First-principles data

1. orthorhombic palladium sulfide (Pd2S3) (Pmmn, orthorhombic), v_Pd^0, palladium-rich, 30 atoms/cell: PET-OMAD-S+D3(BJ) (machine-learned potential) formation energy 1.7 eV
2. tetragonal intermetallic Co8Pt (I4/mmm, tetragonal), v_Co^0 (next to 11 Co and 1 Pt), platinum-rich, 27 atoms/cell: HSE06 (remark: doubtful: it includes the strain energy of another functional's geometry) formation energy 0.7 eV
3. trigonal strontium titanium tin oxide (Sr3Ti2SnO9) (P-3m1, trigonal), v_Sr^0 (site 1 of 2), relative to the pure elements, supercell of 30 atoms: r2SCAN (remark: doubtful) formation energy 9.6 eV
4. triclinic lanthanum yttrium titanium oxide (LaYTiO5) (P1, triclinic), v_Ti^0, relative to the pure elements, supercell of 32 atoms: PBEsol (remark: doubtful: it relaxed to a cell whose proportions differ from the given one's by over 8%) formation energy 15.2 eV